DFT results

At the HSE06 level, Cu2Pd (P-3m1) shows a ΔH_f of -0.11 eV per atom.
According to optPBE-vdW, GaAgMgTe3 (Cm) has a ΔH_f of -0.46 eV per atom.
According to optB88-vdW, K3Rb5S4 (Pm) has a ΔH_f of -1.25 eV per atom.
At the PET-OMAD-S (machine-learned potential) level, SnSrNa2Cl6 (R3) shows a ΔH_f of -1.79 eV per atom.
According to SCAN, AlWNbTi (I4/mmm) (remark: doubtful: it includes the strain energy of another functional's geometry) has a ΔH_f of -0.26 eV per atom.
At the LDA level, Sc2CuLiSe4 (I-42m) shows a ΔH_f of -1.16 eV per atom.
According to LDA, MoReTaP3 (Cm) (remark: doubtful: it includes the strain energy of another functional's geometry) has a ΔH_f of -0.67 eV per atom.
According to HSE06+D3(BJ), Al5N4 (R-3m) has a ΔH_f of -1.21 eV per atom.
According to SevenNet-0 (machine-learned potential), TiSi2C3 (Imm2) has a ΔH_f of -0.27 eV per atom.
At the LDA level, Ba2KSbO5 (Immm) shows a ΔH_f of -2.42 eV per atom.
At the LAK level, Zr2ScGe6 (P6/mmm) (remark: doubtful: it includes the strain energy of another functional's geometry) shows a ΔH_f of -0.04 eV per atom.
At the r²SCAN+SOC level, SrMg2Pd (R3m) shows a ΔH_f of -0.35 eV per atom.
According to PET-OMat-S (machine-learned potential), InBiSe3 (P21/m) has a ΔH_f of -0.44 eV per atom.
According to r2SCAN, Ba2SbBr (P4/mmm) has a ΔH_f of -1.80 eV per atom.
At the RPA@r²SCAN level, CoYC2 (Amm2) shows a ΔH_f of -0.39 eV per atom.
At the MACE-MPA-0 (machine-learned potential) level, InSr2NaI4Br2 (P1) shows a ΔH_f of -1.62 eV per atom.